DFT results

crystal; symmetry; case; theory; remark; E_vac − EF [eV]
Lu₂BiO₂(101) surface; I4/mmm, #139; 10.9 Å thick; HSE06 hybrid DFT; doubtful; 2.53
CrPt₃(0001) surface; P6₃/mmc, #194; 11.2 Å thick; r2SCAN meta-GGA; -; 5.23
Ba₃O(110) surface; Cmme, #67; 12.0 Å thick; HSE06 hybrid DFT; -; 2.14
FeCoPtNi; I-4m2; (100) surface, 7.3 Å film; DFT (PBEsol); -; 4.93
Cu₂InSi(100) surface; P2₁/m, #11; 7.9 Å thick; N12; -; 4.29
V3Ru3Ga2; R3m; (11-20) surface, 10.5 Å film; r²SCAN+rVV10; -; 4.71
Fe₂Al(101) surface; I4/mmm, #139; 13.6 Å thick; HISS; -; 3.74
MnFe2PtNi2; P4mm; (110) surface, 3.7 Å film; r2SCAN meta-GGA; not the ground state; 4.65
FePt₄Zn(110) surface; P4/mmm, #123; 3.9 Å thick; HSE03; -; 5.17
Cs₂Ni₃Te₄(110) surface; Fmmm, #69; 8.5 Å thick; DFT (PBEsol); -; 3.51
WCr(001) surface; Imma, #74; 8.5 Å thick; BLYP; -; 4.10
HfGaAl; P4/nmm; (100) surface, 3.8 Å film; r2SCAN meta-GGA; -; 4.17
BaPd₂Au(112̄0) surface; R3̄m, #166; 11.6 Å thick; r2SCAN meta-GGA; -; 3.55
Y₂PdGa₂(010) surface; C2/m, #12; 8.6 Å thick; r²SCAN+SOC; -; 3.58
MoNiSi(100) surface; Pnma, #62; 8.9 Å thick; HSE06 hybrid DFT; -; 4.81
Ti₆Bi₂P; -; thin film exposing the (101̄0) face, ≈12-Å-thick layer, indices in the ordered crystal's lattice basis; v2-sregTM; -; 4.05